With PBEsol+U, we obtain for anatase titania [I4_1/amd] (remark: doubtful: it includes the strain energy of another functional's geometry) an energy relative to the Pbcn structure of -8.92 meV/atom.